DFT results

Formula & Symmetry & Case & Method & Lowest optical phonon at the zone centre (negative if imaginary) [cm⁻¹] \\
\hline
Hf3Pt & Cmcm & - & DFT (PBEsol) & 49.21 \\
Ti$_4$Zr$_4$CN & No. 12 & - & DFT (PBEsol) & 31.31 \\
Ga$_4$NAs$_2$Sb & No. 160 & - & PET-OMat-S (machine-learned potential) & 39.34 \\
HfS2 & P-3m1 & on the lattice of HfSe2 & rev-vdW-DF2 & 133.1 \\